Computed values

[r²SCAN+rVV10, from the Fermi surface] NdRu2Ir2B4 (I4_1cd): mean plasma frequency = 2.37 eV
[r²SCAN+rVV10] TlBr (Cmcm): static dielectric constant = 19.5; vs observed: TlBr (CsCl type, Pm-3m): static permittivity = 30.6
[r²SCAN] La3Ni4As4O2 (I4/mmm): ratio of the middle to the lowest plasma frequency = 11.2
[r²SCAN+rVV10] Ba6N3ClF2 (P-3m1): largest Brillouin figure n⁷p²/ρv = 803 10⁻⁹ m² s/kg, change of the mean refractive index with pressure = 9.82 10⁻³ per GPa, largest stress-optic coefficient = 36.57 per TPa, largest acousto-optic figure of merit for longitudinal sound = 24.2 10⁻¹⁵ s³/kg
[r²SCAN] LuYSc2O6 (Pmc2_1), temperature: 300: lattice thermal conductivity in its best direction at 300 K by the Boltzmann equation in r2SCAN = 2.12 W/(m K), lattice thermal conductivity in its worst direction at 300 K by the Boltzmann equation in r2SCAN = 2.09 W/(m K), ratio of the best direction's lattice thermal conductivity to the worst's at 300 K by the Boltzmann equation in r2SCAN = 1.01, mean lattice thermal conductivity with one isotope of each element at 300 K by the Boltzmann equation in r2SCAN = 2.11 W/(m K), mean width of the phonons, as a share of their frequency, in r2SCAN at 300 K = 4.7 %, share of the lattice thermal conductivity that is tunnelling between modes at 300 K by the Boltzmann equation in r2SCAN = 28 %
[HSE] LiZnPS4 (I-4): calculated least direct gap = 4.29 eV
[isotropic Eliashberg theory in r²SCAN] Na2PtH2 (I4/mmm): superconducting temperature by isotropic Eliashberg theory in r2SCAN = 0.0 K
[PBEsol, quasi-harmonic to first order] LaTbC4 (C2/m): mean linear thermal expansion from 300 to 1000 K by PBEsol = 10.6 10⁻⁶/K, mean linear thermal expansion at 300 K by PBEsol = 9.5 10⁻⁶/K, mean Grüneisen parameter at 300 K by PBEsol = 1.40
[r²SCAN+rVV10] CsSnIBr2 (Pmc2_1): density = 4.44 g/cm³, cohesive energy = 2.99 eV/atom
[r²SCAN] beta-Li3PS4: net magnetic moment = 0.00 μB/atom
[r²SCAN] BaThO3 (Imma): net magnetic moment = 0.00 μB/atom
[PBE0] CsRb2(BH4)3 (Imm2): density = 1.85 g/cm³